Simulation summary

Si(111) whose top-layer Si atoms each carry one H, etch step H2O2(g) → H2O (near the surface, with no covalent bond to it) + O (on its neighbour Si and the site's own Si), with the surface's Si-Si (the named bond) parted (the first reaction of H2O2 near the Si-Si back bond of (*Si)3SiH), 1.15 nm² slab cell
functional: HSE06-D3(BJ)//r2SCAN+rVV10 with a ωB97M-V cluster correction
remark: not checked against measurements
adsorption energy before reaction (negative if bound): -0.18 eV
reaction energy (from the separated reactants to the product): -4.70 eV

gas-phase EI fragmentation pathway ZrCl4(AsH3) + e⁻ → ZrCl3(AsH3) + Cl⁺ + 2e⁻
functional: B2GP-PLYP-D3(BJ)//ωB97X-D3(BJ)
remark: not checked against measurements
thermochemical threshold energy at 0 K: 17.69 eV

reactant-side complex in the gas-phase protolytic ligand exchange PtCl2(CO)2 + (CH3)3CNH2 → Pt((CH3)3CNH)Cl(CO)2 + HCl, spin multiplicity 1
functional: ωB97X-D3(BJ)
H-Cl distance (bond that the reaction forms): 5.47 Å
H-Cl Mayer bond order (bond that the reaction forms): 0.00

Sc/Ta co-doped tetragonal HfO2 (P42/nmc) with 12.5% Sc and 12.5% Ta on the cation sites, σ = 0, single SQS configuration, Hf24Sc4Ta4O64
functional: r2SCAN+rVV10
remark: not checked against measurements; the tetragonal cell is distorted, and is tetragonal only on average
mean optical permittivity: 4.82

substitutional Cu on the Sn site in freestanding 1T-SnS2 monolayer
functional: dielectric-dependent range-separated hybrid r2SCAN
remark: the same atoms are lower as another defect; such values missed their lab check
transition level above valence band (+1/0): 1.55 eV
transition level below conduction band (+1/0): 2.04 eV
transition level relative to the vacuum level (+1/0): -6.48 eV

decomposition of surface-bound Ru(CO) to Ru* and CO* on Al-terminated RuAl (100)
functional: harmonic transition-state theory on RPBE//rev-vdW-DF2
log10 of the forward rate constant in s⁻¹ (200 °C): -10.9
log10 of the forward rate constant in s⁻¹ (300 °C): -7.0
log10 of the forward rate constant in s⁻¹ (400 °C): -4.2
log10 of the backward rate constant in s⁻¹ (300 °C, per site at unit coverages): 4.7

gas-phase dissociative electron attachment e⁻ + Zr(CH2Ph)Cl3 → ZrCl3 + CH2Ph⁻
functional: B2GP-PLYP-D3(BJ)//ωB97X-D3(BJ)
remark: not checked against measurements
thermochemical threshold energy at 0 K: 2.03 eV

monoclinic HfO2 (P21/c) alloyed with In and Nb at 6.25% and 6.25% of the metal sites, respectively, σ = 0, single SQS configuration, Hf28In2Nb2O64
functional: HSE06 on r2SCAN+rVV10 geometries
remark: not checked against measurements
energy relative to the polar Pca21 phase: -61.4 meV per formula unit

wurtzite zinc oxide (P63mc), H_i-Cu_Zn pair, charge +1, spin 1/2, about Cs symmetry, nucleus: Zn with 4 O at 1.97 to 2.02 Å, 3.56 Å from the atom with the most spin
functional: HSE
remark: the isotropic part lacks core polarization
principal ⁶⁷Zn hyperfine value (smallest in size): -0.21 MHz
principal ⁶⁷Zn hyperfine value (middle in size): 0.31 MHz
principal ⁶⁷Zn hyperfine value (largest in size): 2.04 MHz

the reaction SiF3CH3* → SiF2CH3* + F* on Si-terminated Mo3Si(110)
functional: harmonic transition-state theory on RPBE//rev-vdW-DF2
remark: the reactant is unbound in this method, so this means little
log10 of the forward rate constant in s⁻¹ (200 °C): 0.2
log10 of the forward rate constant in s⁻¹ (300 °C): 2.2
log10 of the forward rate constant in s⁻¹ (400 °C): 3.7

amorphous SiO2 with 4.1 OH groups/nm², Zr atom (in a molecule with no bond to the surface; bonded to 4 N) of intact adsorbed Zr(NEtMe)4, at a coverage of 0.69/nm²
functional: r2SCAN on r2SCAN+rVV10 geometries
remark: one small patch, and a learned potential made the glass; the surface is metastable, as it has a lower form; at best metastable, as a reacted form is lower
Bader charge of Zr (ground state): 2.33 e
Bader charge of Zr (with the core hole, counting its charge): 2.23 e
adsorbate's gain of Bader electrons with the core hole (which overstates the charge transfer): 0.09

an adlayer of atomic Br on Rh(111), 1.01 nm² cell
functional: r2SCAN+rVV10//rev-vdW-DF2
remark: the slab's lower magnetic state isn't used
mean formation energy per adsorbate (8.9 per nm², against Br2(g)): -1.85 eV
mean formation energy per adsorbate (10.9 per nm², against Br2(g)): -1.41 eV
mean formation energy per adsorbate (11.9 per nm², against Br2(g)): -1.27 eV

shorted FeCAP made of (111)-oriented Pca21 Hf0.5Zr0.5O2 and Co(0001) electrodes, 6 cation layers, ordered alloy, hcp Co strained to match the film, abrupt interfaces, single domain, polarization referenced to cubic fluorite
functional: r2SCAN+rVV10
remark: not checked against measurements
out-of-plane zero-field polarization of the structure in the film's middle (counted from cubic fluorite): 31.5 μC/cm²
electric displacement field in the film's middle: 31.5 μC/cm²
out-of-plane strain in the film's middle (relative to the bulk at the same in-plane lattice): 0.0 %
mean out-of-plane polar cation-anion offset in the bulk: 0.17 Å

methylated silica glass (SiCOH) with equal numbers of methyl groups and Si atoms (simulation cell Si22C22O33H66), reaction Si-CH3 + H2O → Si-OH + CH4 of one molecule with one Si-CH3 bond, for the bond with the lowest-lying transition state identified
functional: rev-vdW-DF2 on r2SCAN+rVV10 geometries
remark: barely checked against measurements; the glass is a bond-switching model; probably about 0.2 eV too low, to judge by coupled cluster on molecules
activation barrier (from the molecule's lowest state beside the bond): 1.83 eV

wurtzite gallium nitride, P_N-Fe_Ga pair, charge +1, C3v symmetry, local vibrational mode: the 2nd highest of 2, 2-fold degenerate, in a phonon gap
functional: RPBE at r2SCAN's lattice
remark: its lab check passed, but had no case like this
harmonic wavenumber: 410 cm-1

Hf2Si2O5N2 with an amorphous structure, reaction Si-O + HF → Si-F + H-O of one molecule with one Si-O bond, at one 1.6 Å bond picked for a low transition state, with the attacked Si bonded to 3 O and 1 N, and the leaving O to 1 Si and 1 Hf at an angle of 137° to the bond, in the product
functional: r2SCAN+rVV10
remark: a learned potential made the glass; other bonds change too; the attacked bond doesn't fully break
Bader charge of the attacked Si: 3.21 e
Bader charge of the leaving O: -1.42 e
Bader charge of the molecule's F: -0.86 e
Bader charge of the transferred H: 0.66 e